DFT results

[GGA-PBEsol] HoPdBi [F-43m], (110) surface, 4.7 Å film: work function Φ = 3.69 eV
[optPBE-vdW] PtSe2, Cl atom occupying a Se lattice site in a sheet, with 4.17% chlorine: work function Φ = 4.75 eV
[MS-PBEl] C2NTi6 [No. 136], (100)-oriented surface, slab thickness = 9.9 Å: work function Φ = 2.81 eV
[r²SCAN] Hg2SiTe4 [I-42m], neutral Hg-on-Si antisite, 35-atom cell, from the pure elements: defect formation energy = 1.34 eV